[r²SCAN+rVV10] HPbOI (010) surface (No. 62), 6.3 Å thin film: theoretical electronic band gap = 3.31 eV